First-principles data

cubic B3Co10Ga(111) surface in Fm-3m, No. 225; the study of adsorption in BEEF-vdW (on RPBE's structures); standard deviation of the oxygen adsorption energy over the BEEF-vdW ensemble: 0.22 eV
rhombohedral PtS(0001) surface in R-3m, No. 166; the study of adsorption in BEEF-vdW (on RPBE's structures); standard deviation of the oxygen adsorption energy over the BEEF-vdW ensemble: 0.04 eV; BEEF-vdW uncertainty in the adsorption energy of OOH: 0.25 eV; Bayesian error estimate (BEEF-vdW) for the difference in oxygen and OOH adsorption energies: 0.25 eV